First-principles data

We ran GFN1-xTB (tight binding) on zinc-blende InP (space group F-43m) (-1% biaxial strain in the (001) plane) and found that its min. optical phonon freq. at Γ (imag. as negative) is 336.7 cm⁻¹.
When cuprite red copper oxide (under biaxial strain of +1.6% in the (001) plane) is calculated with GGA-PBEsol, the min. optical phonon freq. at Γ (imag. as negative) is 58.59 cm⁻¹.
We ran MACE-MPA-0 (machine-learned potential) on LiSbTe2 (space group #166) and found that its min. optical phonon freq. at Γ (imag. as negative) is 40.22 cm⁻¹.
We ran rev-vdW-DF2 on Cd3In (space group #221) and found that its min. optical phonon freq. at Γ (imag. as negative) is 56.49 cm⁻¹.
When BN2Sc (space group #156) is calculated with GGA-PBE (remark: doubtful), the min. optical phonon freq. at Γ (imag. as negative) is 30.30 cm⁻¹.
We ran SevenNet-l3i5 (machine-learned potential) on Al3La2O9Y (space group #164) and found that its min. optical phonon freq. at Γ (imag. as negative) is -162.1 cm⁻¹.
When wurtzite InN (space group P63mc) (+1% biaxial strain in the (11-20) plane, other dimensions held) is calculated with PW91, the min. optical phonon freq. at Γ (imag. as negative) is 79.56 cm⁻¹.
When KLaO6Zr2 (space group #123) is calculated with GGA-PBEsol, the min. optical phonon freq. at Γ (imag. as negative) is -81.03 cm⁻¹.
When Th2Tl (space group I4/mcm) is calculated with r²SCAN, the min. optical phonon freq. at Γ (imag. as negative) is 42.60 cm⁻¹.
We ran PET-OMat-S (machine-learned potential) on Na3As (space group Fm-3m) and found that its min. optical phonon freq. at Γ (imag. as negative) is 78.72 cm⁻¹.
We ran GGA-PBE on Al5As6In (space group #157) and found that its min. optical phonon freq. at Γ (imag. as negative) is 61.68 cm⁻¹, its average high-frequency dielectric constant is 10.11 and its static refractive index n(0) averaged over directions is 3.180.
We ran GFN1-xTB (tight binding) on ordered Ge0.75Si0.25 (space group #115) (+1% axial strain in the [001] direction) and found that its min. optical phonon freq. at Γ (imag. as negative) is 71.23 cm⁻¹.
When BaCuSF (space group P4/nmm) (on the lattice of BaCuSeF) is calculated with GGA-PBEsol, the min. optical phonon freq. at Γ (imag. as negative) is 26.84 cm⁻¹, the average high-frequency dielectric constant is 5.686 and the static refractive index n(0) averaged over directions is 2.385.
When ZnS (phase not stated) is measured, the electronic permittivity is 5.07 (300 K). When wurtzite ZnS (space group P63mc) is calculated with GGA-PBEsol, the min. optical phonon freq. at Γ (imag. as negative) is 68.45 cm⁻¹ and the average high-frequency dielectric constant is 6.014.
We ran RPBE on rock-salt LaP (space group Fm-3m) (-2.4% biaxial strain in the (001) plane) and found that its min. optical phonon freq. at Γ (imag. as negative) is 119.8 cm⁻¹.
When O8Si2TaY (space group #82) is calculated with MACE-MPA-0 (machine-learned potential), the min. optical phonon freq. at Γ (imag. as negative) is 154.7 cm⁻¹.
We ran Tersoff (force field) on Ge2Si (space group C2/m) (+1% biaxial strain in the (001) plane) and found that its min. optical phonon freq. at Γ (imag. as negative) is 140.8 cm⁻¹.
When AgCdSb (space group #216) is calculated with PET-OMat-S (machine-learned potential), the min. optical phonon freq. at Γ (imag. as negative) is 75.84 cm⁻¹.
When CdN2Si (space group #160) (16 GPa) is calculated with GGA-PBE, the min. optical phonon freq. at Γ (imag. as negative) is 98.87 cm⁻¹.
We ran GGA-PBEsol on double perovskite BiCl6Cs2Cu (4 GPa) and found that its min. optical phonon freq. at Γ (imag. as negative) is 40.66 cm⁻¹.
When SiTa3 (space group #223) (in the V3Si lattice) is calculated with GGA-PBEsol, the min. optical phonon freq. at Γ (imag. as negative) is 117.9 cm⁻¹.
When a two-dimensional crystal of cadmium diiodide (CdI2) (both in-plane lattice constants changed by +2.25%) is calculated with WC, the min. optical phonon freq. at Γ (imag. as negative) is 54.08 cm⁻¹.
When aluminium orthophosphate (AlPO4) (space group #82) (+1.2% axial strain in the [110] direction) is calculated with GGA-PBEsol, the min. optical phonon freq. at Γ (imag. as negative) is 105.5 cm⁻¹.
We ran SevenNet-0 (machine-learned potential) on H6Mg2Os (space group #225) (+2% biaxial strain parallel to (111), zero out-of-plane strain) and found that its min. optical phonon freq. at Γ (imag. as negative) is 101.3 cm⁻¹.